First-principles data

When an F atom (bonded to 2 Hf of the surface) of reacted F2 (split into 2 × F (on Hf)) on bare (-111) surface of monoclinic HfO₂ (areal coverage of 0.76 per square nanometer) is calculated with r2SCAN+rVV10 (remark: other products may be lower), the smallest r(F–Hf) to a substrate atom is 2.05 Å, the d_max(F–Hf) to the surface is 2.46 Å and the perpendicular height above the outermost heavy atom of the adsorbate-free substrate is 0.2 Å. When bis(ethylcyclopentadienyl)ruthenium adsorbed on a full inhibitor layer of HCOOH (bound by HCOOH + OH* → CHO2* + H2O; 4.1 per nm²), less one molecule per cell, on a-SiO₂ (4.1 OH/nm²) (A = 1.45 nm² per cell) is calculated with transition-state theory on optB88-vdW//r2SCAN+rVV10 (remark: not checked against measurements; one patch of a glass that a learned potential made; the slab has a lower form; with estimated vibrations), the Arrhenius activation energy for molecular desorption (250 °C) is 0.92 eV, the log10 of the molecular desorption rate constant in s⁻¹ at 150 °C is 7.3, the log10 of the molecular desorption rate constant in s⁻¹ at 250 °C is 9.4 and the log10 of the molecular desorption rate constant in s⁻¹ at 350 °C is 10.8. When an inhibitor layer of butylphosphonic acid (bound by BuPO3H2 → PC4H10O3* + ½ H2) on clean Ru(0001) (A = 1.57 nm² per cell) is calculated with RPBE//r2SCAN+rVV10 (remark: r2SCAN+rVV10 missed its lab check on layers' densities and losses), the full-layer coverage, until sites run out or further molecules gain over 1.7 eV less than the first is 4.4 molecules per nm². When single Bi atom on freestanding pristine monolayer 1H-WS₂ (relaxed adsorption geometry) is calculated with r2SCAN+rVV10 (remark: this method missed its lab check), the distance from the sheet's mid-plane is 4.69 Å. When gaseous W(C5Me5)(C4H6)(NO) (C4H6 has SMILES C=CC=C) (from the crystal with space group P21/c, 4 formula units per primitive cell, hypothetical packing copied from the Mo analogue) is calculated with rev-vdW-DF2, the molecular dipole moment is 4.80 D, the ⟨W–N⟩ is 1.803 Å and the ⟨W–C⟩ is 2.309 Å. When MeCN adsorbed on bare Cu(111) (coverage 1.14 × 10¹⁴ cm⁻², molecular state) is calculated with vdW-DF2 (remark: the same calculation in r2SCAN+rVV10 missed its lab check), the binding energy to the surface (negative if bound) is -0.29 eV. We ran LAK with a full core hole on r2SCAN geometries on an O atom (neighbours Ga at 1.85 Å (which has 4 O), Ga at 1.89 Å (4 O), In at 2.15 Å (6 O); 2.51 Å from the defect) at an O vacancy (charge +2; the missing O was bonded to 2 Ga and 1 Zn; nearest metals Zn at 1.6 Å, Ga at 2.3 Å, Ga at 2.3 Å, Ga at 2.6 Å and Ga at 3.2 Å) in glassy InGaZnO₄ (spectrum broadened by 1 eV, photon energies calibrated using the experimental ZnO peak) (remark: not checked against measurements; a learned potential made the glass) and found that its σ_peak (O K-edge absorption, 1st of 2 peaks) is 1.44 Mb and its O K-edge absorption cross section at the 2nd of 2 peaks is 0.71 Mb. We ran rev-vdW-DF2//r2SCAN+rVV10 on the etch step (*N)2SiF2 + HF(g) + HF(g) → (*N)SiF3 + *NH + HF(g) (HF breaking the Si-N back bond, with a second HF as the proton's relay; once the site has reacted with 1 HF) on amorphous Si₃N₄ with surface concentrations [F] = 4.3 nm⁻² and [NH] = 4.3 nm⁻² (attack on the 1.72 Å bond of the Si with pre-reaction bonds to F (1.58, 1.58 Å) and N (1.72, 1.74 Å), in a cell of 1.16 nm²) (remark: r2SCAN+rVV10 missed its lab check on barriers; its edge-sharing tetrahedra may be unusually reactive; one patch of a glass that a learned potential made; one site of one small amorphous model; the saddle covers only part of the step; the surface is metastable, as it has a lower form) and found that its activation energy from the adsorbed state is 0.73 eV, its transition-state energy relative to the separated reactants is -0.20 eV and its reverse activation energy relative to the adsorbed products is 1.43 eV.